## hexagonal Ni₃Pd₃GeSi₂ (#174), +1.6% (0001) biaxial strain
PBEsol results
calculated band gap: 0.00 eV

## orthorhombic Te₆O₁₁Br₂ (#63), shear strain of +4.5% between the [001] and [010] directions
rev-vdW-DF2 results
calculated band gap: 2.64 eV

## 3C-silicon carbide (#216)
GLLB-SC results
calculated band gap: 2.50 eV
measured: band gap = 2.2 eV (3C, bulk)

## monoclinic NiFeS₄ (#10), under uniaxial strain of -0.5% in the [100] direction
PBE results
calculated band gap: 0.00 eV

## trigonal SnSi₂ (#156)
HSEsol results
calculated band gap: 0.65 eV

## cobalt(II) chloride (CoCl₂), atomically thin sheet
HSE06 results
calculated band gap: 3.69 eV

## rhombohedral BeCd₃S₃Se (#160), shear strain of +3% between the [1-100] and [11-20] directions
HSE06@PBE results
calculated band gap: 2.35 eV

## tetragonal HZO (HfZrO₄) (#123)
PBE results
calculated band gap: 3.47 eV